Simulation summary

HISS gives a near-interfacial V_Ge center in a GeO2-on-Ge(001) stack (0.9 Å into the Ge from interface 1, at a site bonded to 2 Ge + 2 O) (remark: one site in one model; one charge is only metastable; the defect moves or rebonds away from this site; includes a wider rearrangement of the stack; the carrier is trapped on other atoms nearby; not converged with the cell's size; the same calculation in HSE06 missed its lab check) a 0/-1 CTL with respect to the VBM of Ge of 1.45 eV.